DFT results

* La2NICl2 (C2/m): HSE06 computed band gap Eg 2.98 eV
* Tb3FeB7 (Cmcm): r2SCAN total mag. moment w/o 4f contribution 0.58 μB per formula unit, magnetization μ₀M without 4f moments 0.053 T, P(EF) in % without 4f magnetic moments -13
* CoTmSi₂ (Cmcm, No. 63): r2SCAN Re(ε) at 633 nm 0.74, dielectric loss factor ε″ at 633 nm wavelength 11
* AgBaGe₂ (Cmcm, No. 63): r2SCAN Ba 5d contribution to N(EF) in states per eV per Ba atom 0.32, Ag 4d contribution to N(EF) in states per eV per Ag atom 0.036, Ge 4s contribution to N(EF) in states per eV per Ge atom 0.021, Ge 4p contribution to N(EF) in states per eV per Ge atom 0.29